Calculated properties

Calculations on tetragonal LiAgSc2Se4 (space group #82) with HSE06 yield an average volume per atom of 27 Å³ per atom. Calculations on a (110)-cut slab of Co2ZnSi (thickness ≈ 11 Å, indices referred to the ordered cell, Fe substituted for the outermost Co) with HSEsol yield a mean density of states in a window of roughly ±0.2 eV centred on EF of 0.274 states/eV per atom, a spin polarisation in the vicinity of the Fermi level of 10.39 % and a largest single-site spin moment (m_max) of 2.688 μB. With HISS, we obtain for a (110)-cut slab of BaSrIn (~14 Å thick, outermost Ba replaced by La) a mean density of states in a window of roughly ±0.2 eV centred on EF of 1.021 states/eV per atom. Calculations on MnFe4Ni (space group Amm2) with r2SCAN yield a mean density of states in a window of roughly ±0.2 eV centred on EF of 0.500 states/eV per atom, a spin polarisation in the vicinity of the Fermi level of -42.85 % and a largest single-site spin moment (m_max) of 3.422 μB. Calculations on a (100) slab of tetragonal BaAuSn3 (space group #107) (t_film = 5.0 Å) with r2SCAN+SOC yield a mean density of states in a window of roughly ±0.2 eV centred on EF of 0.648 states/eV per atom. With PBEsol, we obtain for Ge3Se2Te (space group P21/m) (remark: doubtful: the k-points may have missed a band edge, or a crossing of bands) a calculated electronic gap between occupied and empty levels of 0.076 eV. Calculations on the (10-10) surface of YScPd (space group P-62m) (12.2 Å film) with r2SCAN yield a mean distance to the closest neighbouring atom of 2.727 Å, a slab thickness d between the centres of the outermost atoms of 10.97 Å and a minimum nearest-neighbour distance of 2.527 Å. With GW (G0W0 from HSE06), we obtain for Se substituting for Zn in perovskite ZnGeO3 (space group #62) (1 out of 8) a calculated electronic gap between occupied and empty levels of 2.650 eV. Calculations on a (010) slab of orthorhombic MnFe4 (space group #69) (t_film = 7.8 Å) with PBEsol (remark: doubtful) yield a magnetization M of 1.8 μB/atom. Calculations on the neutral O vacancy (site 3 of 4) in monoclinic CdZn6O7 (space group #5) (supercell size: 28 atoms, reference: pure elements) with PBEsol yield a formation energy of 3.8 eV. Calculations on Hg substituting for In in monoclinic Sc2InN3 (space group #10) (1 out of 4) with r2SCAN+D3(BJ) yield a total spin magnetic moment of the cell of 1 μB and a largest single-site spin moment (m_max) of 0.191 μB. Calculations on the (100) surface of CaCu2GeSe4 (space group I-42m) (12.2 Å film) with HSE12s yield an electron affinity (EA) of 3.7 eV.